Simulation summary

formula	space group	system	functional	remark	result
SrPdAl₃ intermetallic	I4mm, #107	shear strain of +1.12% between the [001] and [110] directions	hybrid DFT (HSE06)	without LO-TO splitting	highest-frequency Γ mode without LO–TO splitting 288 cm^-1
SeTe2	P1	+1% biaxial strain in the (001) plane, other dimensions held	rVV10	-	lowest ω_opt(Γ) (< 0 if imaginary) 45.87 cm^-1
SnVS3Se	P3m1	on the lattice of SnTaS3Se	r2SCAN+rVV10	-	average nearest-neighbor distance 2.509 Å; average of the 6 shortest interatomic distances from the V site 2.435 Å
Ti₂MoAu intermetallic	Ama2, #40	-	hybrid DFT (HSE06)	-	calculated band gap 0.0 eV
AuSb (gold antimonide)	P6₃/mmc, #194	-	DFT (r2SCAN)	-	average DOS within approximately ±0.2 eV of the Fermi level 0.377 states/eV per atom; Fermi-surface average of v_F 8.822 10⁵ m/s; isotropically averaged Drude plasma energy 8.030 eV; ab-plane unscreened plasma frequency 7.816 eV; c-axis Drude plasma frequency 8.441 eV; direction-averaged ρλ 9.398 10⁻¹⁶ Ω m²
HfTi₂Te₆ (hafnium titanium telluride)	P-31m, #162	-	MS-B86bl	-	average DOS within approximately ±0.2 eV of the Fermi level 0.409 states/eV per atom
Sc₂ZrN₃ (scandium zirconium nitride)	Immm, #71	-	rMS-RPBEl	-	average DOS within approximately ±0.2 eV of the Fermi level 0.186 states/eV per atom
D022 Ni₃V	-	-	OFR2	-	calculated band gap 0.0 eV
SnCd₄Se₂Te₃	R3m, #160	keeping the Pb₄SnSe₂Te₃ lattice	DFT (r2SCAN)	-	average nearest-neighbor distance 2.796 Å; average of the 6 shortest interatomic distances from the Cd site 3.239 Å
Ge₂BiGaTe₅	Cm, #8	-	DFT (r2SCAN)	-	lowest ω_opt(Γ) (< 0 if imaginary) -115.6 cm^-1
Na3Ca3P2Sb	P-62m	-	mBEEF	-	electron effective mass m* 0.31 mₑ
2H-VS₂	-	-	DFT (LDA)	-	magnetic moment 0.0 μB/atom